DFT results

monoclinic WRe2S2Se4 (space group Cm)
functional: rev-vdW-DF2
E_f: -0.42 eV/atom

monoclinic SnGeSSe (space group P2/m)
functional: AM05
remark: doubtful: it includes the strain energy of another functional's geometry
E_f: -0.27 eV/atom

tetragonal MgBeZn2Se4 (space group I-42m)
functional: BEEF-vdW
E_f: -0.86 eV/atom

cubic tin selenide (space group Pm-3m)
functional: MS2
E_f: -0.17 eV/atom
experimental value: SnSe (Pnma): formation enthalpy -88.7 kJ/mol (298.15 K)